DFT results

compound, space group, case, method, remark, result
Hg3Se2Te, Pmm2, "As substituting for Te, 1 in 4", DFT (r2SCAN), -, unit-cell parameter a 4.413 Å; cell parameter along the b axis 13.21 Å; length of lattice vector c 6.339 Å; avg. dopant–NN distance (4 neighbors) 2.564 Å; per-atom volume change ΔV/V_0 -2.146 %
K2ZrTaO6, "Fm-3m, cubic", "Sn replacing Zr, 1 in 4", DFT (r2SCAN), -, unit-cell parameter a 8.151 Å; avg. dopant–NN distance (6 neighbors) 2.078 Å; per-atom volume change ΔV/V_0 -0.830 %
wolframite InTaO4, P2/c, "Ir substituting for Ta, 1 in 4", DFT (r2SCAN), -, unit-cell parameter a 4.823 Å; cell parameter along the b axis 5.784 Å; length of lattice vector c 5.176 Å; avg. dopant–NN distance (6 neighbors) 1.976 Å; per-atom volume change ΔV/V_0 -0.538 %
ZrS2, -, "(001) film, about 13 Å thick", DFT (PBEsol), -, unit-cell parameter a 7.282 Å; cell parameter along the b axis 7.282 Å; average nearest-neighbor distance ⟨d_NN⟩ 2.494 Å; vertical distance between the top and bottom atoms 10.66 Å
FeCoAl2, Pmma, "Sn substituting for Al (next to 2 Co and 6 Fe), 1 in 16", DFT (r2SCAN), "doubtful: the cells may be in different spin or electronic states, so their differences needn't come from the stated change", unit-cell parameter a 4.093 Å; cell parameter along the b axis 2.869 Å; length of lattice vector c 8.194 Å; avg. dopant–NN distance (8 neighbors) 2.556 Å; per-atom volume change ΔV/V_0 5.268 %
Ag2In, "P-62m, hexagonal", -, DFT (r2SCAN), -, unit-cell parameter a 8.121 Å; length of lattice vector c 2.997 Å
ordered Hf0.5Zr0.5Ta2, "F-43m, cubic", "vanadium replacing Hf, 1 in 4", DFT (r2SCAN), -, unit-cell parameter a 7.829 Å; avg. dopant–NN distance (16 neighbors) 3.310 Å; per-atom volume change ΔV/V_0 -0.209 %
CsVP2S7, "C2, monoclinic", "Ge replacing P, 1 in 6", hybrid DFT (HSE06), -, unit-cell parameter a 8.686 Å; cell parameter along the b axis 9.731 Å; length of lattice vector c 7.157 Å; avg. dopant–NN distance (4 neighbors) 2.213 Å; per-atom volume change ΔV/V_0 0.596 %
HfZr5In6, "Immm, orthorhombic", "Sc replacing Zr (site 3 of 3), 1 in 15", DFT (r2SCAN), -, unit-cell parameter a 4.437 Å; cell parameter along the b axis 8.877 Å; length of lattice vector c 13.31 Å; avg. dopant–NN distance (12 neighbors) 3.140 Å; per-atom volume change ΔV/V_0 0.032 %
Ti2Pd3In, "P-3m1, trigonal", "Ni replacing Pd (next to 1 In, 6 Pd and 7 Ti), 1 in 18", DFT (r2SCAN), -, unit-cell parameter a 4.482 Å; length of lattice vector c 11.16 Å; avg. dopant–NN distance (14 neighbors) 2.893 Å; per-atom volume change ΔV/V_0 -0.698 %
Ca4CuGa, "I422, tetragonal", -, DFT (r2SCAN), -, unit-cell parameter a 7.367 Å; length of lattice vector c 6.590 Å
tetradymite (Bi2Te2S), -, "Sb replacing Te, 1 in 14", r²SCAN+D3(BJ), -, unit-cell parameter a 4.253 Å; length of lattice vector c 30.13 Å; avg. dopant–NN distance (3 neighbors) 2.979 Å; per-atom volume change ΔV/V_0 -1.201 %
tantalum pentoxide, "Pmmn, orthorhombic", "In replacing Ta, 25% In", DFT (PBEsol), -, unit-cell parameter a 3.850 Å; cell parameter along the b axis 13.40 Å; length of lattice vector c 3.889 Å; avg. dopant–NN distance (6 neighbors) 2.205 Å; per-atom volume change ΔV/V_0 3.823 %
BeHg2Te3, "P3m1, trigonal", "As replacing Te (site 4 of 6), 1 in 24", DFT (r2SCAN), -, unit-cell parameter a 4.404 Å; length of lattice vector c 21.97 Å; d_avg (doped site to nearest atom) 2.208 Å; per-atom volume change ΔV/V_0 -1.199 %
Pd2ZnIn, "P4/mmm, tetragonal", "Hg replacing In, 1 in 8", DFT (r2SCAN), -, unit-cell parameter a 3.035 Å; length of lattice vector c 6.809 Å; avg. dopant–NN distance (14 neighbors) 2.987 Å; per-atom volume change ΔV/V_0 -0.030 %
Hf3Si2, P4/mbm, "Pd substituting for Si, 4.17% Pd", DFT (r2SCAN), -, unit-cell parameter a 7.022 Å; length of lattice vector c 3.651 Å; avg. dopant–NN distance (9 neighbors) 2.775 Å; per-atom volume change ΔV/V_0 0.361 %
La2PdCu3Sn4, "C222, orthorhombic", "Ge replacing Sn (site 2 of 3), 1 in 12", DFT (r2SCAN), -, unit-cell parameter a 6.405 Å; cell parameter along the b axis 6.416 Å; length of lattice vector c 10.49 Å; avg. dopant–NN distance (4 neighbors) 2.512 Å; per-atom volume change ΔV/V_0 -1.198 %
ScZr2In3, Cmmm, "Ti substituting for Sc, 1 in 6", DFT (r2SCAN), -, unit-cell parameter a 4.424 Å; cell parameter along the b axis 13.33 Å; length of lattice vector c 4.442 Å; avg. dopant–NN distance (12 neighbors) 3.106 Å; per-atom volume change ΔV/V_0 -0.633 %
Ca2Sn3O8, "C2/m, monoclinic", "Ta replacing Sn (site 1 of 2), 1 in 6", DFT (r2SCAN), -, unit-cell parameter a 11.33 Å; cell parameter along the b axis 6.440 Å; length of lattice vector c 5.325 Å; avg. dopant–NN distance (6 neighbors) 2.013 Å; per-atom volume change ΔV/V_0 0.848 %
Cr2InS4, "I41/amd, tetragonal", "Sn replacing Cr, 1 in 8", DFT (PBEsol), -, unit-cell parameter a 7.303 Å; length of lattice vector c 10.33 Å; avg. dopant–NN distance (6 neighbors) 2.673 Å; per-atom volume change ΔV/V_0 3.399 %
uranium trisilicide, "Pm-3m, cubic", "Hf replacing U, 12.5% Hf", DFT (r2SCAN), -, unit-cell parameter a 3.997 Å; avg. dopant–NN distance (12 neighbors) 2.804 Å; per-atom volume change ΔV/V_0 -0.741 %
TaNb3Mo, "P-1, triclinic", "vanadium replacing Ta, 1 in 6", DFT (r2SCAN), -, unit-cell parameter a 5.425 Å; cell parameter along the b axis 5.433 Å; length of lattice vector c 6.458 Å; avg. dopant–NN distance (14 neighbors) 2.989 Å; per-atom volume change ΔV/V_0 -0.840 %
CaYPt2, "Fm-3m, cubic", "Au replacing Pt, 1 in 16", DFT (r2SCAN), -, unit-cell parameter a 6.942 Å; avg. dopant–NN distance (8 neighbors) 3.043 Å; per-atom volume change ΔV/V_0 0.521 %
Pb2VO2F5, "P-1, triclinic", "Sr replacing Pb (site 1 of 2), 1 in 8", hybrid DFT (HSE06), -, unit-cell parameter a 5.889 Å; cell parameter along the b axis 7.331 Å; length of lattice vector c 8.208 Å; avg. dopant–NN distance (8 neighbors) 2.550 Å; per-atom volume change ΔV/V_0 -0.585 %